* Pt$_2$CuZn (R-3m): DFT (LDA) (remark: doubtful: it includes the strain energy of another functional's geometry) formation energy -0.27 eV atom⁻¹
* Sc$_5$SiTe$_4$ (I4/m): MGGAC density of electronic states g(E) within roughly 0.4 eV on either side of the Fermi level 0.510 states/eV per atom
* Pt$_2$AuZn$_7$ (11-20) (P3m1), film 8.5 angstroms in thickness: r2SCAN+D3(BJ)-ATM+SOC work function 4.63 eV
* W3Ru3Pt2 (Pmmm): DFT (PBEsol) density of electronic states g(E) within roughly 0.4 eV on either side of the Fermi level 0.644 states/eV per atom
* Sc$_2$ZnAl$_2$ (P4/mbm): PET-OMat-S (machine-learned potential) Hill-averaged shear modulus G$_H$ 50.15 GPa, modulus of elasticity (Hill average) 123.5 GPa, elastic constant C$_{11}$ 118.5 GPa, elastic constant C$_{12}$ 66.92 GPa, elastic constant C$_{13}$ 45.52 GPa, elastic constant C$_{33}$ 136.7 GPa
* AgHg$_2$BSe$_4$ (I-4), gallium-for-mercury substitution (site 1 of 2), 1 out of 8: N12 (remark: doubtful: it includes the strain energy of another functional's geometry) substitutional energy -0.53 eV
* Bi$_2$S$_2$Te (Cm): r2SCAN+D3(BJ) volume per atom 28.7 A^3/atom
* MgRuNiGa (F-43m), (110) surface, 6.3 Å film: DFT (PBEsol) calculated bandgap 0.00 eV
* MgCdZn$_4$Te$_6$ (P3m1), mercury-for-zinc substitution (site 4 of 4), 1 out of 12: DFT (r2SCAN) unit-cell parameter a 4.426 Å, lattice parameter c 21.82 Å, average distance from the dopant site to its 4 nearest neighbors 2.834 Å, relative change in volume per atom 1.201 %
* Y$_3$PSe$_2$ (10-10) (P-3m1), film 13.8 angstroms in thickness: DFT (r2SCAN) surface formation energy 1.19 J/m²
* Y$_4$CNSe$_2$ (P2/m), neutral selenium monovacancy (site 2 of 2), 32-atom supercell, referenced to the pure elements: DFT (PBEsol) formation enthalpy 3.91 eV
* NiAs-type scandium monotelluride, antimony-for-scandium substitution, 1 out of 18: DFT (PBEsol) density of electronic states g(E) within roughly 0.4 eV on either side of the Fermi level 0.789 states/eV per atom
* InAl$_2$BAs$_4$ (11-20) (R3m), film 3.9 angstroms in thickness: HSE12 (remark: doubtful: it includes the strain energy of another functional's geometry) surface formation energy 0.39 J/m²
* Mg$_3$BN$_3$ (magnesium boron nitride) (P4/mmm), iron-for-boron substitution, 1 out of 8: DFT (r2SCAN) (remark: doubtful: differences from other cells or methods may come from unequal k-meshes, smearings or other settings) largest local magnetic moment (spin contribution) 2.405 μB
* Pt$_3$S$_2$Se$_4$, 2D sheet: DFT (LDA) (remark: doubtful: it includes the strain energy of another functional's geometry) formation energy -0.36 eV atom⁻¹
* IrRhZn$_4$Si$_2$, (11-20) thin film, t ≈ 8 Å, outermost Ir atoms replaced with Pt: DFT (r2SCAN) density of electronic states g(E) within roughly 0.2 eV on either side of the Fermi level 0.193 states/eV per atom